First-principles data

- YNi₂B₂C (No. 139), (100)-oriented surface, 7.1 Å thick film: CHGNet 0.3.0 (machine-learned potential) γ_surf 1.08 J m⁻²
- TiNbSi₄ (No. 22), (110)-oriented surface, 4.2 Å thick film: r²SCAN+rVV10 work function 4.14 eV
- TaNbP₂ (No. 44), (010)-oriented surface, 10.0 Å thick film: GGA-PBE work function 4.66 eV
- SnGeSb₄Te₈ (No. 12), nanosheet, 2L: HSE06@PBE theoretical electronic band gap 0.59 eV
- ilmenite-type MnNiO3 (R-3): r²SCAN (remark: not the ground state) maximum local spin moment 3.022 μB [experiment: ordered moment 2.2 μB (for Mn, neutron diffraction)]
- Bi₃As₅ (No. 160): GGA-PBE length of lattice vector a 8.292 Å
- ε-Ti₂N, neutral vacant Ti site, 24-site supercell, μ_Ti at the Ti-rich limit: revPBE (remark: doubtful: it includes the strain energy of another functional's geometry) ΔE_f 3.46 eV
- Heusler FeCo2Ge (Fm-3m): GGA-PBE atomic volume 11.8 Å^3/atom